1. NdPdCl (space group P-3m1), temperature: 300: r²SCAN+rVV10 lattice thermal conductivity along the most conductive direction at 300 K (dispersion-corrected r2SCAN) 2.1 W/m·K, r2SCAN-BTE orientationally averaged lattice thermal conductivity at 300 K in the isotopically pure limit 1.56 W/m·K, Γ_4ph/Γ_total of heat-carrying phonons at 300 K (r2SCAN, BTE) 9.0 %, thermal-conductivity-weighted median phonon mean free path at 300 K from r2SCAN BTE calculations 8.9 nm, r2SCAN-BTE κl ∥ a at 300 K 2.05 W/m·K, r2SCAN lattice thermal conductivity κL in the b direction at 300 K from the phonon Boltzmann equation 2.05 W/m·K
2. 1T-zirconium diselenide (space group P-3m1): r²SCAN+D4 lattice thermal conductivity along the most conductive direction at 300 K (dispersion-corrected r2SCAN) 10.7 W/m·K